Calculated properties

According to LDA (VWN), the (101) Ir$_{2}$NiSc$_{3}$ surface (space group #123) (12.0 Å thin film) has a density of states within about 0.2 eV of the Fermi level of 0.478 states/eV per atom.
According to DFT (r2SCAN), the (11-20) surface of Ba2Pd6GaAl (space group R-3) (10.0 Å film) has a density of states within about 0.2 eV of the Fermi level of 0.385 states/eV per atom.
At the r2SCAN+SOC level, the (110) Al$_{4}$RhRu$_{3}$ surface (space group #123) (4.2 Å thin film) shows a density of states within about 0.2 eV of the Fermi level of 1.073 states/eV per atom.
According to r2SCAN+SOC, IST (space group #71) has a density of states within about 0.2 eV of the Fermi level of 0.283 states/eV per atom.
According to DFT-PBEsol, the (110) surface of YbPdBi (space group F-43m) (7.0 Å film) has a density of states within about 0.2 eV of the Fermi level of 4.960 states/eV per atom.
At the DFT (r2SCAN) level, Al$_{3}$Ge$_{2}$Sc$_{3}$Zn (space group #189) shows a density of states within about 0.2 eV of the Fermi level of 0.463 states/eV per atom.
According to r2SCAN+D3(BJ), the (11$\bar{2}$0) C$_{2}$GeHf$_{4}$Si surface (space group #187) (6.5 Å thin film) (remark: doubtful: this method may have relaxed the cell to another structure than the given one) has a density of states within about 0.2 eV of the Fermi level of 0.511 states/eV per atom.
At the hybrid DFT (HSE06) level, the (100) surface of Pt2Au (space group I4/mmm) (7.0 Å film) shows a density of states within about 0.2 eV of the Fermi level of 0.717 states/eV per atom.
At the OFR2 level, the (100) N$_{4}$Sc$_{4}$Ti surface (space group #87) (13.9 Å thin film) shows a density of states within about 0.2 eV of the Fermi level of 0.483 states/eV per atom.
At the SG4 level, the (110) CInZr$_{3}$ surface (space group #12) (8.4 Å thin film) shows a density of states within about 0.2 eV of the Fermi level of 0.833 states/eV per atom.
At the vdW-DF3-opt1 level, the (110) CuLaRuY surface (space group #216) (12.2 Å thin film) shows a density of states within about 0.2 eV of the Fermi level of 0.651 states/eV per atom.
At the DFT-PBEsol level, the (101) AlNb$_{5}$W$_{4}$ surface (space group #123) (6.4 Å thin film) shows a density of states within about 0.2 eV of the Fermi level of 1.100 states/eV per atom.